DFT results

[r²SCAN molecular dynamics] N4 Si3, nitrogen recoil atom, β-Si3N4-type, C3-axis site, 3 Si neighbours, 182-atom cell, 0 K, knock-on launched along four-index [-0.96 1 -0.04 0.97], 15° off the nearest bond, miss distance 0.5 Å to the Si atom 1.7 Å ahead, single run at 42.8 eV recoil energy: displacement of the primary knock-on atom from its lattice site at 26.39 fs = 2.18 Å, displacement of the primary knock-on atom from its lattice site at 38.66 fs = 2.17 Å, displacement of the primary knock-on atom from its lattice site at 58.76 fs = 2.85 Å, displacement of the primary knock-on atom from its lattice site at 89.06 fs = 3.01 Å, displacement of the primary knock-on atom from its lattice site at 130.44 fs = 2.80 Å, displacement of the primary knock-on atom from its lattice site at 195.22 fs = 2.92 Å
[DFT-HSE06] cubic Y2O3 in Ia-3, vacancy–Zr defect pair (v(O)–Zr(Y)), charge 0, spin 1/2, on the Y site with 6 O at a mean 2.28 Å, about C1 symmetry, nucleus: O with 4 Y at 2.23 to 2.30 Å, 4.28 Å from the atom with the most spin: isotropic ¹⁷O hyperfine constant A_iso = -7.82 MHz, A_dip(¹⁷O) (A∥ = A_iso + 2A_dip) = -2.54 MHz, CQ(¹⁷O) = -0.82 MHz, asymmetry parameter of the electric-field-gradient (EFG) tensor = 0.81, Voronoi spin population of the atom = 0.044 electrons, Ns↑ − Ns↓ in the atom's PAW sphere = 0.001 electrons
[DFT-HSE06] Hf1 O4 Zr1 in Pc, Ta-for-Hf substitution (Ta(Hf)), polar orthorhombic phase, Hf and Zr in alternate (001) planes, charge 0, spin 1/2, about C1 symmetry, nucleus: O with 1 Hf at 2.12 Å, 2 Zr at 2.15 to 2.24 Å and 1 Ta at 2.23 Å, 2.23 Å from the atom with the most spin: isotropic ¹⁷O hyperfine constant A_iso = 0.24 MHz, A_dip(¹⁷O) (A∥ = A_iso + 2A_dip) = -3.26 MHz, CQ(¹⁷O) = 0.70 MHz, asymmetry parameter of the electric-field-gradient (EFG) tensor = 0.69, Voronoi spin population of the atom = 0.033 electrons, Np↑ − Np↓ in the atom's PAW sphere = 0.007 electrons
[DFT-PBEsol] Ru in P63/mmc, atomic Br adsorbate on the (0001)-oriented surface, Br adsorbed in an hcp hollow at the close-packed B-type step ({111}-like microfacet) and coordinated to 1 edge and 2 terrace Ru, one adsorbate per 8.1 Å of step, unreconstructed stepped (01-19) surface, alternating A- and B-type steps, average terrace width 10.5 Å: height h above the ideal (unrelaxed) step edge = 1.97 Å, lateral distance from the unrelaxed step edge (positive towards the lower terrace) = -1.48 Å, minimum Br-Ru distance = 2.54 Å
[PBE0-D3(BJ)/SMD//B3LYP-D4] Si(NH2)3-NH2 + H2O reaction in aqueous solution (Si–N cleavage, silicon nitride cluster model), associative reaction in pure water with 6 more waters included explicitly (remark: this method missed its lab check): Gibbs energy change ΔG for forming the prereaction complex from the separated reactants at 25 °C = -3.0 kJ mol⁻¹, G_rel of the 1st TS (forming Si–O bond, 25 °C, zero at separated reactants) = 62.0 kJ mol⁻¹, Gibbs free energy of the first intermediate (adduct) relative to the separated reactants at 25 °C = -12.8 kJ mol⁻¹, relative Gibbs energy of the adduct INT2 (25 °C, separated reactants as zero) = -18.7 kJ mol⁻¹, free energy of the second transition state (Si–N bond breaking) relative to the isolated reactants at 25 °C = -11.9 kJ mol⁻¹, Gibbs free energy of the product complex relative to the separated reactants at 25 °C = -75.7 kJ mol⁻¹
[rev-vdW-DF2] the reaction Al(C2H5)3Cl* + RuCl(CO)3* → Al(C2H5)2Cl* + Ru(C2H5)Cl(CO)3* on Al/Ru-terminated RuAl(110) (remark: this method missed its lab check; a bond is so stretched that an adsorbate may be little more than its pieces; a lower path, on which other bonds change too, may exist; the barrier may be far too high, as the path may not begin at the reactant's lowest pose; only an estimate, as no saddle converged): ΔE‡ from the separately adsorbed reactants = 2.06 eV
[DFT-r2SCAN] amorphous In-Ga-Zn-O (In:Ga:Zn = 10:1:1), In atom (bonded to 5 O at 2.08 to 2.37 Å), undefected host, quenched structure no. 7 (remark: such values missed their lab check, which had only other elements; a learned potential made the glass): ¹¹⁵In quadrupolar coupling constant C_Q = 219 MHz, EFG tensor asymmetry = 0.45
[DFT-r2SCAN] amorphous In-Zn mixed oxide with a molar In-to-Zn ratio of 5:1, O atom (bonded to 2 In and 1 Zn; to 3 In and 1 Zn without the defect; 2.73 Å from the defect) at an O vacancy (charge +2; the missing O was bonded to 4 In; nearest metals In at 2.0 Å, In at 2.5 Å, In at 2.9 Å, In at 3.0 Å and Zn at 3.2 Å) (remark: not checked against measurements; a learned potential made the glass; includes a lasting rearrangement of the glass; without the cell's charged background, about 0.2 eV higher per unit of positive charge; with the core hole its sign may differ): O 1s XPS binding energy shift (initial-state approximation) referenced to the mean of all O sites in the defect-free film = 0.47 eV, ΔEB(O 1s, initial state) with respect to the same site in the defect-free cell = 0.21 eV
[r²SCAN+rVV10] CdF2(111), reaction Cd* + 2 F* + 2 pyridine(g) → Cd vacancy + CdF2(py)2(g) (py = pyridine) at a top Cd atom (originally bonded to 7 F), simulation cell with a 1.50 nm² cross-section parallel to the surface (remark: not checked against measurements): overall ΔE per removed atom = 2.87 eV
[LAK on r²SCAN geometries] amorphous In-Ga-Zn oxide (In:Ga:Zn = 1:4:1), O atom (bonded to 2 Ga and 1 Zn; 3.54 Å from the defect) at interstitial H (charge -1; as H on metal; nearest metals Ga at 1.7 Å, Zn at 1.9 Å, Ga at 2.5 Å, Ga at 2.6 Å and Ga at 3.2 Å) (remark: such values missed their lab check; a learned potential made the glass; usually not the lowest form at this charge): oxygen-17 quadrupolar coupling C_Q = 4.47 MHz
[DFT-r2SCAN] Pb1 Te1(111) slab in Fm-3m, slab thickness 18.9 Å, stepped termination, in-plane cell 4.62 Å × 8.00 Å (remark: may depend on the slab's thickness; may be a surface state): ionisation potential (vacuum level minus highest occupied level) = 4.30 eV
[r²SCAN ΔSCF on r²SCAN+rVV10 geometries] bare amorphous InGaZnO4, Cl atom (bonded to Ta, and to Ga of the surface) of intact adsorbed TaCl5, coverage 0.86 per nm² (remark: not checked against measurements; one small patch, and a learned potential made the glass; partly dissociated, with a bond stretched by over 18%; a bond of the surface opens): Cl 2p3/2 chemical shift referenced to gas-phase TaCl5, mean of 5 Cl bonded to Ta = -0.52 eV, initial-state contribution to the Cl 2p3/2 core-level shift relative to Cl bonded to Ta in gaseous TaCl5, a mean over 5 such atoms = 0.36 eV, screening-induced part of the Cl 2p3/2 core-level shift relative to the average of 5 Cl atoms bonded to Ta in free TaCl5 molecules = -0.88 eV
[HSE06-D3(BJ)//r²SCAN+rVV10] amorphous GaF3, reaction Ga(Me2amd)* + 2 F* → Ga vacancy + GaF2(Me2amd)(g) (Me2amd = N,N'-dimethylacetamidinate) at a top Ga atom (originally bonded to 5 F), simulation cell with a 1.39 nm² cross-section parallel to the surface (remark: not checked against measurements; one site of one small amorphous model): desorption energy of the etching product = 2.84 eV
[HSE06 on r²SCAN+rVV10 geometries] N-doped Pca2₁ HfO2 with N substituting on 3.12% of the anion sublattice and compensating O vacancies on 1.56% of O sites, (001) orientation, -2% equibiaxial strain, Hf32O61N2 simulation cell, homogeneous switching through the tetragonal (T) phase (remark: not checked against measurements): barrier height for polarization switching = 65.5 meV per formula unit
[DD-RSH-CAM] ferroelectric LiTaO3, Rh-for-Ta substitution (Rh(Ta)): zero-phonon line energy E_ZPL for capture of an electron by the defect with charge -1 = 3.69 eV, lattice relaxation energy for electron capture by the -1 charge state = 0.96 eV, average phonon energy ⟨ħω⟩ for electron trapping at a defect of charge -1 = 96 meV, lower bound on the Huang–Rhys factor S for electron capture in charge state -1 = 9.9, classical barrier height Eb for radiationless electron capture at defect charge -1 = 1.96 eV, vertical emission energy for radiative electron capture by the -1 state = 2.74 eV
[PBEsol ΔSCF on HSE06 geometries] a-HfO2 on a-SiO2, O atom (bonded to 1 H at 0.98 Å, 1 Si at 1.66 Å and 1 Hf at 2.35 Å; bonded to the added H; 0.7 Å into the amorphous SiO2 from the interface) at interstitial H (charge +1; 0.9 Å into the amorphous SiO2 from the interface) in a stack (remark: atoms' shifts narrowly missed their lab check; one small model of the interface): ΔEB(O 1s) relative to the same atom in the defect-free system = 2.78 eV, O 1s ΔBE, initial-state part (with defect minus without, same atom) = 2.15 eV, final-state contribution to the O 1s core-level shift relative to the same atom without the defect = 0.63 eV
[DFT-r2SCAN] In1 P1 in P63mc, wurtzite, (0001)[2-1-10] shear, all other stress components relaxed: length of the most stretched In–P bond at 35% shear strain = 2.661 Å
[PBEsol ΔSCF on r²SCAN+rVV10 geometries] a-Al2O3 (7.2 F/nm²), surface Al atom (bonded to 2 F and 2 O, and to N of the adsorbate; 0.8 Å below the adsorbate-free surface's top heavy atom) beside intact adsorbed SiMe2(NMe2)2, 0.90 nm⁻² coverage (remark: its lab check passed, but had no case like this; one small patch, and a learned potential made the glass; the surface is metastable, as it has a lower form): Al 2p3/2 relative binding energy (substrate line set to zero) = 0.01 eV
[ωB97X-D3(BJ)] product complex of the gas-phase protolysis Nb((CH3)3CN)(N(CH3)2)3 + (CH3)2NNH2 → Nb(CH3N(CH3)NH)((CH3)3CN)(N(CH3)2)2 + HN(CH3)2, singlet spin state: ΔS with respect to the free reactants at 298 K and 1 bar = -199.6 J/(mol K), sum of Hirshfeld charges on the atoms of the first reactant = 0.12 e
[DFT-HSE06] V_O near the SiO2/Si(111) interface, distance to interface 2 = 2.5 Å, in a-SiO2, Si coordination number 2 (remark: one site in one model; one charge is only metastable; the carrier is trapped on other atoms nearby; its rebonding leaves an atom further out short of a bond; the defect moves or rebonds away from this site; this method missed its lab check; includes rebonding): ΔQ between the relaxed geometries of charge states +1 and 0 = 11.6 amu^½ Å
[ωB97M-V//ωB97X-D3(BJ)] gaseous VCl3(NEt2), name: trichloro(diethylamido)vanadium (remark: not checked against measurements): VEA = 2.51 eV, adiabatic electron affinity = 3.09 eV
[HSE06 ΔSCF on r²SCAN+rVV10 geometries] bare monoclinic HfO2(001), surface Hf atom (bonded to 6 O, and to Cl of the adsorbate; 1.0 Å below the adsorbate-free surface's top heavy atom) beside reacted Si2Cl6 (split into Cl4Si2 (on O) and 2 × Cl (on Hf)), coverage 0.95 per nm² (remark: its lab check passed, but had no case like this; the surface is metastable, as it has a lower form; other products may be lower; less sure for a transition metal in a compound): Hf 4f7/2 relative binding energy (substrate line set to zero) = 0.14 eV
[PBEsol on HSE06 geometries] bixbyite In2O3 in Ia-3, vanadium (V, which isn't a vacancy) on In's site, charge 0, spin 1, on the In site with 6 O at a mean 2.19 Å, about C2 symmetry, nucleus: V with 6 O at 2.02 to 2.15 Å, part of the defect and with the most spin: Voronoi spin population of the atom = 1.601 electrons
[DFT-r2SCAN] amorphous In-Ga-Zn oxide (In:Ga:Zn = 3:1:2), O atom (bonded to 3 In and 1 Zn; 2.94 Å from the defect) at an O vacancy (charge 0; the missing O was bonded to 3 In and 1 Ga; nearest metals In at 1.5 Å, Ga at 1.8 Å, In at 2.3 Å, In at 2.4 Å and Zn at 3.0 Å) (remark: not checked against measurements; a learned potential made the glass; it may ionize in a larger cell; with the core hole its sign may differ): O 1s XPS binding energy shift (initial-state approximation) referenced to the mean of all O sites in the defect-free film = 0.03 eV, ΔEB(O 1s, initial state) with respect to the same site in the defect-free cell = 0.04 eV
[rev-vdW-DF2] interstitial B atom beneath the Mo(100) surface, most stable subsurface site within 2.15 Å of the surface, 1.3 B per nm² (remark: a host atom moved far off its site; metastable, as a structure with a displaced host atom lies lower): B z-coordinate relative to the top atoms of the clean slab (positive towards vacuum) = -0.72 Å, minimum B–Mo interatomic distance = 2.17 Å, Bader charge of the boron atom = -0.85 e
[r²SCAN+rVV10 on rev-vdW-DF2 geometries] unmodified nickel (111), ordered monolayer of the carboxylic acid C12H24O3 (R-COOH → RCOO* + ½ H2, R = 11-hydroxyundecyl), 5.5 × 10¹⁴ molecules/cm², 2 per cell (remark: not checked against measurements; uncertain by about 0.2 μB): change in spin moment of the ferromagnetic slab upon adsorption = 0.0 μB per molecule
[optB88-vdW on rev-vdW-DF2 geometries] pristine (10-10) face of AlN, ordered monolayer of the thiol C11H24OS (R-SH → RS* + H*, R = 11-hydroxyundecyl, H* on a surface anion), 2.59 × 10¹⁴ molecules/cm², 2 per cell (remark: this kind of calculation missed its lab check; such changes were mostly too negative): work function change upon coating (vacuum level shift, no band bending) = -0.97 eV
[HSE06-D3(BJ)//r²SCAN+rVV10] bare GaN(10-10) slab with one Mg replacing the nearest like top-layer atom that is not bonded to the active site, reaction Ga(CH3)3(g) → Ga(CH3)2* + CH3* (dissociative adsorption; Ga(CH3)2 goes to the N atom and CH3 to the Ga atom) at two bonded surface atoms (bare Ga and bare N), cell cross-section 1.32 nm² parallel to the surface (remark: not checked against measurements): adsorption energy prior to reaction, negative for binding = -2.00 eV, reaction energy ΔE, separated reactants → product = -2.56 eV
[LAK on r²SCAN geometries] amorphous In-Ga-Zn-O (In:Ga:Zn = 5:1:6), In atom (bonded to 6 O; 2.59 Å from the defect) at an O vacancy holding two H (charge +2; as one H on metal and a hydroxyl; the missing O was bonded to 2 In and 1 Ga; nearest metals Ga at 1.8 Å, In at 2.3 Å, In at 2.4 Å, Zn at 3.4 Å and Zn at 3.7 Å) (remark: such values missed their lab check, which had only other elements; a learned potential made the glass): ¹¹⁵In quadrupolar coupling constant C_Q = -168 MHz
[harmonic transition-state theory on r²SCAN+rVV10//rev-vdW-DF2] elementary step Co(CO)4* → Co(CO)3* + CO* on CoSi(100) (Co/Si termination) precovered with 5.1 CH3 per nm², 1.17 nm² of surface per periodic cell (remark: the same calculation in rev-vdW-DF2 missed its lab check on clean surfaces' barriers; a pose with a barely broken bond is lower; an adsorbed state may be short-lived; it may split as it lands; the barrier may be too low, as DFT didn't follow the whole path; no saddle was found on the path; the slab's lower magnetic state isn't used; may be too fast, as any rise to the separated fragments isn't counted): log10 kf(200 °C) in s⁻¹ = 13.0, log10 kf(300 °C) in s⁻¹ = 13.1, log10 kf(400 °C) in s⁻¹ = 13.1
[DFT-r2SCAN] Hf1 N1 in Fm-3m, vacancy-mediated migration of Rh, substituting for N, as a complex with a vacant N site: q_Bader(Rh) at the transition state = -1.63 e, magnetic moment of Rh at the transition state = 0 μ_B, V_rel (saddle point) = 21.5 Å³, nearest rhodium-nitrogen distance at the transition state = 2.07 Å, nearest rhodium-hafnium distance at the transition state = 2.41 Å
[DFT-r2SCAN] amorphous In-Ga-Zn-O (In:Ga:Zn = 1:3:2), Ga atom (with a share of the trapped electrons; neighbours O at 1.88, 1.88 and 1.90 Å; nearest metal Zn at 2.49 Å; 1.61 Å from the defect) at an O vacancy with one H 3.6 Å away (charge -1; as H on metal; the missing O was bonded to 1 Ga and 3 Zn; the metals nearest to the vacant site are Zn at 1.2 Å, Ga at 1.6 Å, Zn at 2.4 Å, Ga at 3.0 Å and Ga at 3.5 Å) (remark: not checked against measurements; a learned potential made the glass; metals trap two of the electrons, and in HSE06 such forms are almost never as stable as charge +1; without the cell's charged background, about 0.2 eV higher per unit of positive charge; with the core hole its sign may differ): Ga 1s XPS binding energy shift (initial-state approximation) referenced to the mean of all Ga sites in the defect-free film = -0.22 eV, ΔEB(Ga 1s, initial state) with respect to the same site in the defect-free cell = -0.13 eV